Calculated properties

Compound; Space group; Case; Method; Remark; Result
tetragonal Ag8 As1; I4/mmm, No. 139; (100) surface, 13.0 Å thick layer; LDA; -; vacuum work function 4.4 eV
tetragonal Ga8 Pt1 Y2; P4/mmm, No. 123; neutral V_Pt, cell size N_atoms = 44; GGA-PBEsol; -; DOS within ~0.4 eV of EF 0.362 states/eV per atom
rhombohedral Ag2 Al2 Co1; R3m, No. 160; -; r²SCAN; -; calculated bandgap energy 0.0 eV
tetragonal Ag1 As2 Li1 Ra1; I-4m2, No. 119; neutral Ag_Li, 25-atom supercell, elemental reference states; MS-B86bl; doubtful: it includes the strain energy of another functional's geometry; defect formation energy 1.2 eV
tetragonal Fe2 Ta1 Ti5; P-4m2, No. 115; -; AM05; -; DOS within ~0.4 eV of EF 1.443 states/eV per atom
rhombohedral Ga1 In3 P4; R3m, No. 160; Si_P (site 4 of 8), sublattice concentration 1/24; HSE06; -; substitutional energy 2.2 eV
MgAgCu; P4/nmm; -; SCAN+rVV10; -; DOS within ~0.4 eV of EF 0.270 states/eV per atom
tetragonal Mg2 Pd6 Sc1 Y3; I4mm, No. 107; -; r²SCAN; -; "DOS within ~0.4 eV of EF 0.466 states/eV per atom; GH 34.27 GPa; modulus of elasticity (Hill average) 92.26 GPa; energy relative to the composition-weighted average of MgSc2Pd3 and MgY2Pd3 in their P4/mmm forms 10.48 meV/atom; Hill-averaged Poisson ratio 0.346; longitudinal wave velocity of the polycrystalline aggregate 4.476 km s⁻¹"